Computed values

## Zn substituting for Al at the (211) twin boundary in θ-CuAl₂, solute on the most highly compressed Al site, 0.74 nm² of boundary per solute atom
r2SCAN meta-GGA results
remark: not checked against measurements
segregation energy from a substitutional site in bulk CuAl2 (negative if bound): -0.21 eV